Computed values

- a-InZnO (In:Zn = 1:2), In atom (bonded to 5 O at 2.05 to 2.19 Å), no defects, quench #2: DFT (r2SCAN) (remark: such values missed their lab check, which had only other elements; a learned potential made the glass) ¹¹⁵In NQCC (C_Q) -71 MHz, asymmetry parameter of the nuclear quadrupole interaction 0.08
- extra Al atom in densified amorphous SiO2, net charge 0, mean of per-cell minimum-energy sites: HSE06 on r2SCAN geometries (remark: not checked against measurements; the glass is a bond-switching model) solution energy relative to an isolated Al atom -1.46 eV